[HSE06 on r²SCAN geometries] a-InGaZnO (In:Ga:Zn = 1:3:6), Zn atom (bonded to 4 O; 3.53 Å from the defect) at an O vacancy holding two H (charge +2; as one H on metal and a hydroxyl; the missing O was bonded to 1 Ga and 3 Zn; nearest metals Ga at 1.6 Å, Zn at 2.1 Å, Zn at 2.1 Å, Zn at 2.6 Å and In at 3.4 Å) (remark: such values missed their lab check; a learned potential made the glass; the sign means little, as η is near 1): ⁶⁷Zn quadrupole coupling C_Q (eQV_zz/h) = 12.5 MHz
[r²SCAN] non-crystalline Ga-Zn oxide of metal composition Ga:Zn = 2:1, Zn atom (bonded to 4 O; 3.71 Å from the defect) at an O vacancy holding one H (charge -1; as H on metal; the missing O was bonded to 3 Ga; nearest metals Ga at 1.2 Å, Ga at 1.8 Å, Ga at 2.8 Å, Ga at 2.9 Å and Zn at 3.5 Å) (remark: such values missed their lab check; a learned potential made the glass; metals trap two of the electrons; the sign means little, as η is near 1): ⁶⁷Zn quadrupole coupling C_Q (eQV_zz/h) = 27.3 MHz, quadrupole asymmetry parameter η = 0.99